DFT results

r2SCAN gives Rb<sub>2</sub>ThPbS<sub>4</sub> (P2/m) a harmonic mean of the directional hole effective masses of 0.643 mₑ. LDA predicts that SiO2 (P6322) has an average high-frequency dielectric constant of 2.169, a n<sub>∞</sub> (orientational average) of 1.473 and a signed birefringence (n<sub>ε</sub> − n<sub>ω</sub>) of 0.005. Experiment gives SiO2 (phase not stated) a size of the birefringence of 0.009. Experiment gives SiO2 (quartz, P3121) a refractive index of 1.544 (at 589 nm, birefringent). Experiment gives SiO2 (α-quartz, P3121) an electronic permittivity of 2.4. PBEsol gives Ta<sub>3</sub>Mn<sub>3</sub>Ir<sub>3</sub>Al<sub>2</sub>Tl (Imm2) (ε<sub>biax</sub> = -0.75% in the (001) plane) (remark: without LO-TO splitting) a top zone-centre optical mode of 329 cm-1. WC predicts that NiCu<sub>2</sub> (P-3m1) (uniaxially strained by +1.5% along [11-20]) has a density of electronic states g(E) within roughly 0.2 eV on either side of the Fermi level of 0.600 states/eV per atom and a ⟨v<sub>F</sub>⟩ of 4.719 10⁵ m/s. LDA gives 2H-aluminum nitride (uniaxially strained by +1% along [0001]) an elastic strain energy of 1.080 meV atom⁻¹ and a σ (uniaxial, tension positive) of 3.433 GPa. rigid-ion Morse (force field) gives ordered Mg<sub>0.4</sub>Zn<sub>0.6</sub>O (I4/mmm) (ε<sub>biax</sub> = +1% in the (001) plane) an average volume per atom of 9.4 Å^3/atom. optB86b-vdW gives NbMoSeTe3 (P3m1) (-3% biaxial strain in the (0001) plane) a density of electronic states g(E) within roughly 0.2 eV on either side of the Fermi level of 0.696 states/eV per atom. DD-RSH-CAM+SOC gives SrHgO<sub>2</sub> (P6<sub>3</sub>/mmc) a computed minimum vertical band gap of 5.653 eV.